Simulation summary

| Formula | Case | Theory | Remark | C 1s BE (vs. E_vac of the adsorbate-free surface, one-point calibration to experiment) [eV] |
|---|---|---|---|---|
| bare amorphous Al₂O₃ substrate | C atom (bonded to 2 H, C and Zn, and to Al of the surface) of intact adsorbed ZnEt2, θ = 0.90 nm⁻² | r2SCAN ΔSCF on r2SCAN+rVV10 geometries | its lab check passed, but had no case like this; one small patch, and a learned potential made the glass; at best metastable, as a reacted form is lower; a bond of the surface opens | 289.74 |